Computed values

Compound & Space group & Case & Method & Calculated electronic band gap [eV] \\
\hline
Ta3ReS8 & P-6m2 & +3% biaxial strain in the (0001) plane & LAK & 0.00 \\